We ran PET-OMat-S (machine-learned potential) on HfZr2NbN4 [R-3m] and found that its formation enthalpy is -1.60 eV/atom.
When SrCa2Cr3Ni3P6 [F222] is calculated with WC (remark: doubtful: it includes the strain energy of another functional's geometry), the formation enthalpy is -0.82 eV/atom.
When hexagonal Au3Ag2Sn3 [P63/mcm] is calculated with HSE06 (remark: doubtful: it includes the strain energy of another functional's geometry), the formation enthalpy is -0.05 eV/atom.
When Y4Ni2Si3Ge [Cm] is calculated with rVV10 (remark: doubtful: it includes the strain energy of another functional's geometry), the formation enthalpy is -0.74 eV/atom.
When CsKS [Pnma] is calculated with PBEsol, the formation enthalpy is -1.08 eV/atom.
We ran rMS-RPBEl on tetragonal Ti4PtZn [P4/mmm] (remark: doubtful: it includes the strain energy of another functional's geometry) and found that its formation enthalpy is -0.47 eV/atom.
We ran r²SCAN on Pt6AlIn [Fm-3m] and found that its formation enthalpy is -0.55 eV/atom.
When monoclinic HgZn4Se2S2Te [Pm] is calculated with PET-OMat-S+D3(BJ) (machine-learned potential), the formation enthalpy is -0.54 eV/atom.
We ran PET-OMAD-S (machine-learned potential) on MgN6 [Fddd] (remark: doubtful: it relaxed to a cell whose proportions differ from the given one's by over 8%) and found that its formation enthalpy is -0.03 eV/atom.
We ran PBEsol on IrTe5 [C2/m] and found that its formation enthalpy is -0.12 eV/atom.
When tetragonal Ti2MoGe2 [P4/mbm] is calculated with HSE06 (remark: doubtful: it includes the strain energy of another functional's geometry), the formation enthalpy is -0.62 eV/atom.
We ran PBEsol on MnFeS3 [P21/m] and found that its formation enthalpy is -0.59 eV/atom.